At the LAK on r2SCAN geometries level, an In atom (neighbours O at 2.10, 2.12, 2.14, 2.22, 2.26 and 2.28 Å; nearest metal Ga at 2.93 Å; 4.94 Å from the defect) at an O vacancy (charge +1; the missing O was bonded to 3 In and 1 Zn; nearest metals In at 2.0 Å, In at 2.3 Å, Zn at 2.4 Å, In at 2.4 Å and Zn at 3.2 Å) in a-InGaZnO (In:Ga:Zn = 4:1:1) (remark: a learned potential made the glass; it may ionize in a larger cell; this form is never the stable one in HSE06) shows a net s spin on the atom (in its PAW sphere) of 0.003 electrons, a net p spin on the atom (in its PAW sphere) of 0.002 electrons and a net d spin on the atom (in its PAW sphere) of 0.000 electrons. At the r2SCAN+rVV10 level, the reaction Si-N + H2O → Si-OH + H-N of one molecule with one Si-N bond in hydrogenated silicon-rich silicon nitride (SRN, a-SiN:H, H atomic fraction 13%) represented by Si52N56H16 (at one 1.75 Å bond picked for a low transition state, with the attacked Si bonded to 3 N and 1 Si, and the leaving N to 1 H and 2 Si at angles of 109° and 123° to the bond) (remark: not checked against measurements; the glass is a bond-switching model) shows an energy of the molecule beside the bond before it reacts (relative to the free gas and the empty glass) of -0.58 eV. At the PBEsol + a Boltzmann size-effect model level, MgCu2-type Al2Ca (Fuchs–Sondheimer p = 0, no grain-boundary scattering, averaged over orientations) (remark: not checked against measurements; its bulk resistivity comes from a calculation that missed its lab check) shows a thin-film resistivity at 295 K (5 nm thick) of 20.8 μΩ cm, a thin-film resistivity at 295 K (10 nm thick) of 15.5 μΩ cm, a thin-film resistivity at 295 K (20 nm thick) of 12.8 μΩ cm and a thin-film resistivity at 295 K (50 nm thick) of 11.1 μΩ cm. At the r²SCAN level, a silver interstitial in 4H-SiC in P63mc, No. 186 (in the lowest-lying minimum on its diffusion path) (remark: a rival form or path lies close; not checked against measurements) shows a relaxation volume (charge +1, Fermi level at the valence band top) of 19.1 Å³ and a relaxation volume (charge +1, Fermi level at the conduction band bottom) of 19.4 Å³.